europium(II) hydride (P4<sub>2</sub>/mnm, tetragonal) by r²SCAN (remark: doubtful: it includes the strain energy of another functional's geometry) => total energy with respect to the Pnma structure 211.8 meV atom⁻¹
rutile manganese dioxide by LDA (remark: not the ground state; doubtful: it includes the strain energy of another functional's geometry) => total energy with respect to the Pnma structure -18.05 meV atom⁻¹
antimony(III) oxyfluoride (P2<sub>1</sub>/c, monoclinic) by PBE+D3(BJ) => total energy with respect to the Pnma structure 43.19 meV atom⁻¹
NaMgF3 (Pm-3m) by LDA (remark: doubtful: it includes the strain energy of another functional's geometry) => total energy with respect to the Pnma structure 55.91 meV atom⁻¹
Ni2In-type CaH2 (P63/mmc) by PET-OMat-S (machine-learned potential) => total energy with respect to the Pnma structure 52.32 meV atom⁻¹
tin selenide (P6<sub>3</sub>/mmc, hexagonal) by SevenNet-0 (machine-learned potential) (remark: doubtful: it includes the strain energy of another functional's geometry) => total energy with respect to the Pnma structure 45.19 meV atom⁻¹
Al2SiO5 (Cmcm) by r²SCAN => total energy with respect to the Pnma structure 105.1 meV atom⁻¹
Mg2SiO4 (Pbam) by SevenNet-0+D3(BJ) (machine-learned potential) => total energy with respect to the Pnma structure 129.4 meV atom⁻¹
yttrium orthoaluminate (R-3c, rhombohedral) by PBE => total energy with respect to the Pnma structure 29.51 meV atom⁻¹
HAlO<sub>2</sub> (Pmmn, orthorhombic) by r²SCAN+D3(BJ) (remark: doubtful: it includes the strain energy of another functional's geometry) => total energy with respect to the Pnma structure 54.10 meV atom⁻¹
α-cesium lead iodide by PBEsol (remark: doubtful) => total energy with respect to the Pnma structure 52.70 meV atom⁻¹
platinum silicide (P6<sub>3</sub>mc, hexagonal) by PBEsol (remark: doubtful: it includes the strain energy of another functional's geometry) => total energy with respect to the Pnma structure 416.0 meV atom⁻¹
LiMnPO4 (R-3) by MACE-MPA-0 (machine-learned potential) (remark: not the ground state) => total energy with respect to the Pnma structure 78.54 meV atom⁻¹
ferroelectric lithium tantalate (R3c, rhombohedral) by r²SCAN+rVV10 (remark: doubtful: it includes the strain energy of another functional's geometry) => total energy with respect to the Pnma structure -115.5 meV atom⁻¹
cubic strontium hafnate by WC (remark: doubtful: it includes the strain energy of another functional's geometry) => total energy with respect to the Pnma structure 45.85 meV atom⁻¹
calcium fluoride (Pmc2<sub>1</sub>, orthorhombic) by r²SCAN => total energy with respect to the Pnma structure 169.8 meV atom⁻¹